LDA run on wurtzite Zn0.67Mg0.33O with 4.17% of the anions replaced by S, single-domain, fully relaxed Zn32Mg16O46S2 supercell, one special quasi-random structure (remark: not checked against measurements) finished: elastic constant C11 = 207 GPa, elastic constant C12 = 123 GPa, elastic constant C13 = 110 GPa, elastic constant C33 = 199 GPa, elastic constant C44 = 42 GPa
PBEsol ΔSCF on r2SCAN+rVV10 geometries run on OH-terminated amorphous HfO2 (6.7 OH nm⁻²), surface Hf atom (bonded to 6 O, and to Cl of the adsorbate; 3.3 Å below the adsorbate-free surface's top heavy atom) beside intact adsorbed SiMe3Cl, θ = 0.84 nm⁻² (remark: its lab check passed, but had no case like this; one small patch, and a learned potential made the glass; its calibration, in a metal, may not carry over; less sure for a transition metal in a compound) finished: Hf 4f7/2 core ionization energy (relative to the vacuum level of the surface with no adsorbate, calibrated using one experimental peak) = 20.43 eV
HSE06 on r2SCAN geometries run on amorphous InGaZnO4 (cooled at 3 K/ps), In atom (neighbours O at 2.11, 2.16, 2.17 and 2.25 Å; nearest metal Zn at 2.90 Å; 4.98 Å from the defect) with the most spin in its sphere at an O vacancy holding one H (charge 0; as H on metal; the missing O was bonded to 1 In, 1 Ga and 1 Zn; nearest metals Zn at 1.7 Å, In at 2.0 Å, Ga at 2.4 Å, Ga at 3.4 Å and Ga at 3.6 Å) (remark: a learned potential made the glass; this form is never the stable one in HSE06) finished: s-channel spin population in the atom's projector augmented-wave sphere = 0.089 electrons, p contribution to the atom's net spin in its projector augmented-wave (PAW) sphere = 0.056 electrons, d-projected spin population within the atomic PAW sphere = 0.015 electrons
RPBE//rev-vdW-DF2 run on Mo(CH2CHCH2)3(CH2CHCH)(ads) → Mo(CH2CHCH2)3(ads) + CH2CHCH(ads) on Mo(110) (remark: this method puts whole depositions too far uphill) finished: energy change of the surface reaction, each species adsorbed on its own = -0.66 eV
r²SCAN run on wurtzite AlN alloyed with Sc at 25% of the cation sites, (0001) thin film under -2% biaxial strain, one quasirandom Al36Sc12N48 supercell (remark: not checked against measurements) finished: a-axis lattice constant = 3.159 Å, lattice constant c = 5.105 Å
ωB97M-V//ωB97X-D3(BJ) run on gas-phase ion-pair formation e⁻ + SiMe2F → SiMe2⁺ + F⁻ + e⁻ (remark: not checked against measurements) finished: thermochemical threshold at 0 K = 9.79 eV
ωB97M-V//ωB97X-D3(BJ) run on gaseous MoF4, name: molybdenum tetrafluoride finished: ΔE_relax (cation, neutral geometry → cation geometry) = -0.60 eV, energy change on structural relaxation of the anion after vertical electron attachment = -1.93 eV
LDA run on Ce-doped tetragonal HfO2 (P42/nmc) with 6.25% of the cation sites substituted, +2% biaxial strain relative to the polar phase's (111) plane, lowest-energy orientation for this phase, one Hf30Ce2O64 SQS cell (remark: not checked against measurements; the tetragonal cell is distorted, and is tetragonal only on average) finished: shortest axis of the pseudocubic unit cell = 5.035 Å, bpc (apc ≤ bpc ≤ cpc) = 5.084 Å, longest pseudocubic lattice parameter = 5.163 Å
r2SCAN+rVV10 run on initially bare RuAl(110), after adsorbing 23.9 F per nm², removal of one surface atom as AlF3(g), 1.00 nm² cell (remark: not checked against measurements; a rebuilt layer, which a real surface needn't reach; an upper bound; r2SCAN+rVV10's magnetism here may be an artefact) finished: ΔE_rem (minimum over sites found, any ligands supplied by the surface) = 3.53 eV
ωB97M-V//ωB97X-D3(BJ) run on the gas-phase dissociation InMe2Br⁻ → InMeBr + CH3⁻ (remark: not checked against measurements) finished: reaction energy for dissociation at 0 K = 3.51 eV
HSE06 on r2SCAN+rVV10 geometries run on Sc-doped polar orthorhombic (Pca2_1) HfO2 with Sc on 6.25% of cation sites, compensating vacancies on 1.56% and uncompensated vacancies on 1.56% of the O sites, σ = 0, single SQS configuration, Hf30Sc2O62 (remark: not checked against measurements) finished: calculated band gap (counting any defect levels) = 2.4 eV
RPBE ΔSCF on r2SCAN+rVV10 geometries run on distorted cubic TaN(100) without adsorbates, C atom (bonded to 3 H and Al) of intact adsorbed AlMe3, θ = 0.65 nm⁻² (remark: not checked against measurements; the thin slab distorts; the surface is metastable, as it has a lower form; the slab is probably too thin, so it may be 0.4 eV off) finished: C 1s binding energy shift relative to C bonded to 3 H and Al in gas-phase trimethylaluminum, with the work function of the adsorbate-free surface added = -1.99 eV